First-principles data

Task: estimate the r2SCAN result for ZnInAl4As5Te (space group Pmc21).
Answer: bulk elastic modulus 67 GPa

Q: What does G0W0 from r2SCAN, before the exciton give for Ga$_{11}$Al$_{12}$Ge$_2$As$_{23}$ (space group P3m1)?
A: The calculated G0W0 band gap without excitonic effects is 0.85 eV.